First-principles data

PBE0-D3(BJ)/SMD//B3LYP-D4 predicts that HF2⁻-mediated Si–N bond breaking with NH4⁺ participation in the SiCN model compound Si(CH3)(NH2)2-NHSiH3 in water (explicit solvation by 3 extra waters, 1 molar etchant in preassociated form, associative channel) (remark: this method missed its lab check) has a Gibbs free energy of the reactant complex relative to the separated reactants at 25 °C of -1.1 kJ mol⁻¹, a G(TS1) − G(separated reactants) for Si–F formation at 25 °C of 27.3 kJ mol⁻¹, a ΔG of the first intermediate (adduct) vs. separated reactants at 25 °C of -29.3 kJ mol⁻¹, a Gibbs free energy of the second transition state (H transfer) relative to the separated reactants at 25 °C of -19.6 kJ mol⁻¹, a relative free energy at 25 °C of the adduct formed as the second intermediate, with the sum of the isolated reactants set to zero of -23.6 kJ mol⁻¹ and a G(TS3, Si-F forming) − G(separated reactants) at 25 °C of 6.7 kJ mol⁻¹.
ωB97M-V/C-PCM//B3LYP-D4 predicts that aqueous-phase OH⁻ attack cleaving the Zr–N linkage of the Zr(OH)3-NHZr(OH)3 cluster representing an oxidized zirconium nitride surface (hydrolysis reaction, 3 additional explicit waters, etchant concentration 1 mol/L) (remark: this method missed its lab check; includes the metal's uptake of water; the metal may hold too few waters; forms with a further bridge, which can be much lower, were left out) has a Gibbs free energy of the reactant complex relative to the separated reactants at 25 °C of -257.0 kJ mol⁻¹ and a Gibbs free energy of the product complex relative to the separated reactants at 25 °C of -279.9 kJ mol⁻¹.
LC-ωPBE-D3(BJ)/SMD//B3LYP-D4 predicts that the aqueous HF + H3PO4 etch step that breaks the Si-N bond of the SiCN model cluster Si(CH3)(OH)2-NHSiH3 (explicit solvation by 3 extra waters, 1 molar etchant in preassociated form, associative channel) (remark: this method missed its lab check) has a Gibbs free energy of the reactant complex relative to the separated reactants at 25 °C of 10.7 kJ mol⁻¹, a Gibbs free energy of the first transition state (Si-F bond formation and H transfer) relative to the separated reactants at 25 °C of 34.8 kJ mol⁻¹, a free energy ΔG of the reaction intermediate referenced to infinitely separated reactants (adduct, 25 °C) of -6.8 kJ mol⁻¹, a Gibbs energy at 25 °C of the second transition state, where the silicon–nitrogen bond breaks, referenced to infinitely separated reactants of 0.4 kJ mol⁻¹ and a Gibbs free energy of the product complex relative to the separated reactants at 25 °C of -48.8 kJ mol⁻¹.
ωB97M-V/SMD//B3LYP-D4 predicts that the aqueous AlCl2(H2O)-AsH2 + HF reaction (Al–As cleavage, AlAs cluster model) (1 M etchant, +3 explicit H2O, direct reaction, no adduct formed) (remark: this method missed its lab check; includes the metal's uptake of water; the metal may hold too few waters) has a Gibbs free energy of the reactant complex relative to the separated reactants at 25 °C of 0.3 kJ mol⁻¹, a free energy of TS1 (H transfer) relative to isolated reactants at 25 °C of 17.8 kJ mol⁻¹, a ΔG of INT relative to isolated reactants at 25 °C (bond uncleaved, no new non-water ligand on the metal) of -62.8 kJ mol⁻¹, a Gibbs energy of the second transition state relative to the separated reactants (Al-F forms, Al-As breaks and 2 H transfers, 25 °C) of 4.4 kJ/mol and a Gibbs free energy of the product complex relative to the separated reactants at 25 °C of -111.7 kJ mol⁻¹.
ωB97M-V/SMD//B3LYP-D4 gives the aqueous cleavage of the Si-O bond of Si(OH)3-OAl(OH)2(H2O) (a cluster model of a silicate of Al) by H3PO4 (3 further explicit waters, etchant at 1 mol/L, associative path) (remark: this method missed its lab check; includes the metal's uptake of water; the metal may hold too few waters; forms with a further bridge, which can be much lower, were left out) a Gibbs free energy of the reactant complex relative to the separated reactants at 25 °C of -23.6 kJ mol⁻¹, a Gibbs free energy of the first transition state (Si-O bond formation and H transfer) relative to the separated reactants at 25 °C of 23.5 kJ mol⁻¹, a free energy ΔG of the reaction intermediate referenced to infinitely separated reactants (adduct, 25 °C) of 14.0 kJ mol⁻¹ and a Gibbs energy at 25 °C of the second transition state, where the silicon–oxygen bond breaks, referenced to infinitely separated reactants of 38.4 kJ mol⁻¹.
ωB97M-V/C-PCM//B3LYP-D4 gives the cleavage of the Si–Si bond in the Si cluster model SiF3-SiH2OH by aqueous F⁻ (associative pathway, 3 additional explicit waters, etchant concentration 1 mol/L) (remark: this method missed its lab check) a Gibbs free energy of the reactant complex relative to the separated reactants at 25 °C of 1.7 kJ mol⁻¹, a G(TS1) − G(separated reactants) for Si–F formation at 25 °C of 10.4 kJ mol⁻¹, a ΔG of the first intermediate (adduct) vs. separated reactants at 25 °C of -36.7 kJ mol⁻¹, a Gibbs energy of the second transition state relative to the separated reactants (Si-O forms, Si-Si breaks and H transfer, 25 °C) of 40.7 kJ/mol, a Gibbs free energy change at 25 °C from the separated reactants to the second intermediate, with the bond broken and a new group bonded to the central atom of 11.6 kJ mol⁻¹ and a ΔG(separated reactants → TS3) at 25 °C with 4 H transfers in TS3 of 22.8 kJ mol⁻¹.
ωB97M-V/SMD//B3LYP-D4 gives the wet-etch step in which aqueous OH⁻ breaks the Si-Ge bond of the SiGe cluster model SiH2(GeH3)-GeH3 (cluster-continuum, 1 added explicit waters, etchant at 1 M, addition–elimination via an adduct) (remark: this method missed its lab check; with so few waters the separated reactants lie too high, so the etchant seems too reactive) a Gibbs free energy of the reactant complex relative to the separated reactants at 25 °C of 25.6 kJ mol⁻¹, a G(TS1) − G(separated reactants) for Si–O formation at 25 °C of 38.7 kJ mol⁻¹, a ΔG of the first intermediate (adduct) vs. separated reactants at 25 °C of -10.5 kJ mol⁻¹, a Gibbs energy at 25 °C of the second transition state, where the silicon–germanium bond breaks, referenced to infinitely separated reactants of 12.5 kJ mol⁻¹, a Gibbs free energy change at 25 °C from the separated reactants to the second intermediate, with the bond broken and a new group bonded to the central atom of -19.9 kJ mol⁻¹ and a Gibbs energy ΔG of transition state 3 (hydrogen transfer step) with respect to infinitely separated reactants at 25 °C of -2.7 kJ mol⁻¹.
LC-ωPBE-D3(BJ)/SMD//B3LYP-D4 predicts that the wet-etch step in which aqueous HF2⁻ breaks the In-N bond of the InN cluster model In(OH)F(H2O)-NHIn(OH)2(H2O) (plus 3 explicit H2O, etchant conc. 1 M, route beginning with attachment of the incoming group to the metal) (remark: this method missed its lab check; includes the metal's uptake of water; the metal may hold too few waters; forms with a further bridge, which can be much lower, were left out) has a Gibbs free energy of the reactant complex relative to the separated reactants at 25 °C of -39.6 kJ mol⁻¹ and a ΔG(TS1) vs. separated reactants (In-F forms, In-O breaks, 25 °C) of -9.9 kJ mol⁻¹.
LC-ωPBE-D3(BJ)/SMD//B3LYP-D4 predicts that Si-Ge bond oxidation in an aqueous medium with H2SO5 as the oxidizing agent (SiGe represented by a Si(GeH3)2(OH)-GeH3 cluster) (multi-step oxidation pathway, 3 extra explicit waters, 1 mol L⁻¹ pre-associated etchant) (remark: this method missed its lab check) has a Gibbs free energy of the reactant complex relative to the separated reactants at 25 °C of 14.6 kJ mol⁻¹, a free energy ΔG of the reaction intermediate referenced to infinitely separated reactants (adduct, 25 °C) of 76.7 kJ mol⁻¹, a Gibbs energy of the second transition state relative to the separated reactants, Ge-O forms, Si-Ge breaks, O-O breaks and 2 H transfers, 25 °C of 93.6 kJ mol⁻¹ and a Gibbs free energy of the product complex relative to the separated reactants at 25 °C of -441.9 kJ mol⁻¹.
ωB97M-V/SMD//B3LYP-D4 gives H2O2/HCl oxidation of the Si-Si bond in SiH(OSiH3)2-SiH3, a cluster model of the native oxide on silicon, in water (one-step oxidation by 1 molar preassociated etchant with 3 added explicit waters) (remark: this method missed its lab check) a Gibbs free energy of the reactant complex relative to the separated reactants at 25 °C of 39.5 kJ mol⁻¹, a free-energy barrier relative to infinitely separated reactants, 2 Si-O bonds form, Si-Si breaks, O-O breaks, 3 H transfers, 25 °C of 117.2 kJ mol⁻¹ and a Gibbs free energy of the product complex relative to the separated reactants at 25 °C of -524.5 kJ mol⁻¹.
r2SCAN-D4/SMD//B3LYP-D4 gives the aqueous cleavage of the Ge-O bond of Ge(OH)-OGeOH (a cluster model of GeO) by acid hydrolysis with H3O⁺ (3 further explicit waters, etchant at 1 mol/L, associative path) (remark: this method missed its lab check) a Gibbs free energy of the reactant complex relative to the separated reactants at 25 °C of 16.4 kJ mol⁻¹, a G(TS1) − G(separated reactants) for Ge–O formation at 25 °C of 21.8 kJ mol⁻¹, a ΔG of the first intermediate (adduct) vs. separated reactants at 25 °C of -10.8 kJ mol⁻¹, a Gibbs free energy of the second transition state (H transfer) relative to the separated reactants at 25 °C of -4.5 kJ mol⁻¹, a relative free energy at 25 °C of the adduct formed as the second intermediate, with the sum of the isolated reactants set to zero of -11.8 kJ mol⁻¹ and a Gibbs energy of the third reaction intermediate (adduct) minus the summed Gibbs energies of the individual reactants at 25 °C of 13.8 kJ mol⁻¹.
r2SCAN-D4/SMD//B3LYP-D4 gives the aqueous cleavage of the Si-O bond of Si(OH)3-OH by acid hydrolysis with H3O⁺ (no further explicit waters, etchant at 1 mol/L, associative path) (remark: this method missed its lab check; with so few waters the separated reactants lie too high, so the etchant seems too reactive) a Gibbs free energy of the reactant complex relative to the separated reactants at 25 °C of -6.6 kJ mol⁻¹, a G(TS1) − G(separated reactants) for Si–O formation at 25 °C of 45.2 kJ mol⁻¹, a free energy ΔG of the reaction intermediate referenced to infinitely separated reactants (adduct, 25 °C) of 25.8 kJ mol⁻¹, a Gibbs energy at 25 °C of the second transition state, where the silicon–oxygen bond breaks, referenced to infinitely separated reactants of 44.7 kJ mol⁻¹ and a Gibbs free energy of the product complex relative to the separated reactants at 25 °C of -6.0 kJ mol⁻¹.